DFT results

A V_O-V_O pair in ordered Hf₀.₅Zr₀.₅O₂ (space group No. 7) (two O sites: 2 Hf + 1 Zr at d̄ = 2.11 Å, and 2 Hf + 2 Zr at d̄ = 2.19 Å, M = 0 μB (q = +2), 1 μB (q = +1)) was studied in HSE06 (remark: the host also self-traps holes; such barriers missed their lab check, and real ones can be far lower), where its Marcus capture barrier (hole capture at charge +1) equals 1.48 eV.

In on Si's site next to interstitial Ni in diamond cubic Si (space group Fd-3m) (net spin 0 μB at charge +1 and 1 μB at charge 0) was studied in r2SCAN (remark: such barriers missed their lab check, and real ones can be far lower), where its Marcus capture barrier (electron capture at charge +1) equals 2.32 eV, its classical capture barrier from the configuration-coordinate curves (hole capture at charge 0) equals 0.00 eV and its Marcus capture barrier (hole capture at charge 0) equals 0.00 eV.

Sb on Ga's site in beta-Ga2O3 (space group C2/m) (on the Ga site with 6 O neighbours at a mean 2.00 Å, net spin 0 μB at charge +2 and 1 μB at charge +1) was studied in HISS (remark: one charge is never the lowest (negative U); the host also self-traps holes; from an extrapolated curve; such barriers missed their lab check, and real ones can be far lower), where its Marcus capture barrier (hole capture at charge +1) equals 1.63 eV.

Within HSE06, a Ca_Hf-Fᵢ pair in monoclinic hafnium(IV) oxide (space group No. 14) (spin magnetic moments of 1 and 0 μB in charge states -2 and -3, respectively, metastable in charge state -3) (remark: one charge is never the lowest (negative U); the host also self-traps holes; such barriers missed their lab check, and real ones can be far lower) is found to have a Marcus capture barrier (hole capture at charge -3) of 0.06 eV.

A N_C-O_C pair in 4H-carborundum (C h site and C k site, spin polarization 1 μB at q=0, 0 μB at q=-1, metastable atomic arrangement at q=0) was studied in HISS (remark: one charge is never the lowest (negative U); it has rearranged away from the named sites; one vibration describes it poorly; from an extrapolated curve; such barriers missed their lab check, and real ones can be far lower), where its Marcus capture barrier (electron capture at charge 0) equals 0.02 eV and its Marcus capture barrier (hole capture at charge -1) equals 1.22 eV.

A P_Si-Sn_Si pair in quartz (silicon(IV) oxide) (space group No. 154) (overall spin moment 0 μB when the defect charge is +1, 1 μB when it is 0) was studied in HISS (remark: one vibration describes it poorly; such barriers missed their lab check, and real ones can be far lower), where its Marcus capture barrier (hole capture at charge 0) equals 1.53 eV.